Computed values

1. one H atom on free-standing monolayer h-BN with a divacancy, at the transition state for permeation: HSE06-D3(BJ) on r2SCAN+rVV10 geometries magnetic moment from the integrated net spin density 1 μ_B, computed E_LUMO − E_HOMO at Γ (70 sheet atoms per periodic cell) 2.38 eV
2. N on an inner site of S in free-standing monolayer TiS3: HSE (remark: such sites, shapes and spins missed their lab check) total spin moment, charge state +1 0.0 μ_B, d_min(N–Ti) in charge state +1 1.75 angstrom, Bader partial charge on the N atom, cell charge +1 -1.35 e, total spin moment, charge state 0 1 μ_B, d_min(N–Ti) in charge state 0 1.75 angstrom, Bader partial charge on the N atom, cell charge 0 -1.35 e
3. dangling bond of Ge3≡Ge• type near the Ge(001)/GeO2 interface, 0.8 Å on the germanium side of interface no. 1: HSE (remark: one site in one model) net spin moment, q = -1 0.00 μ_B, shortest bond distance from the Ge atom, to a neighboring Ge, charge state -1 2.465 angstrom, IAO charge of the Ge atom, charge state -1 -0.11 e
4. an extra Ru atom in hydrogenated amorphous silicon, with 10% H, charge +1, mean over cells: r²SCAN (remark: a learned potential made the glass; charge or spin leaves the guest in some cells) total magnetization at the starting point of the migration path 1 μ_B, nearest-neighbour distance of Ru in the initial state of migration 2.10 angstrom, initial-state strain energy of the glass matrix for migration 1.57 eV
5. SiO2/Si(001) interface (model 3), Si dangling bond (backed by three Si, a centre of the Pb family) with added OH near the interface, 0.9 Å on the silicon side of interface no. 1: HSE (remark: one site in one model) net spin moment, q = 0 0.00 μ_B
6. free-standing 2H-MoTe2 monolayer with H at the Te site: HSE (remark: such sites, shapes and spins missed their lab check) total spin moment, charge state +1 0.0 μ_B, d_min(H–Mo) in charge state +1 2.05 angstrom, Bader partial charge on the H atom, cell charge +1 -0.45 e, total spin moment, charge state 0 1 μ_B, d_min(H–Mo) in charge state 0 1.90 angstrom, Bader partial charge on the H atom, cell charge 0 -0.42 e
7. oxygen vacancy near the a-HfO2/a-InGaZnO4 interface, 3-coordinated site (all Hf) in amorphous HfO2, 4.3 Å away from interface 1: HSE (remark: one site in one model; a charge may be bound only by the small cell) net spin moment, q = 0 0.00 μ_B, d(Hf–Hf), shortest across the vacancy in the 0 charge state 3.16 angstrom
8. S_Se point defect in suspended monolayer InSe: HSE (remark: such sites, shapes and spins missed their lab check) total spin moment, charge state 0 0.0 μ_B, d_min(S–In) in charge state 0 2.54 angstrom, Bader partial charge on the S atom, cell charge 0 -0.93 e